{"compound": "carborundum", "space_group": "Pmma, No. 51", "method": "DFT-r2SCAN", "calculated density [g/cc]": 3.128, "⟨dNN⟩ [Å]": 1.836, "lattice parameter a [Å]": 3.008, "unit-cell edge length b [Å]": 3.106, "cell parameter along the c axis [Å]": 9.111, "average distance from the Si site to its first coordination shell [Å]": 1.873, "experiment": "SiC (2H wurtzite, P63mc): density = 3.2 g/cm³ (single crystal, X-ray density, X-ray diffraction)"}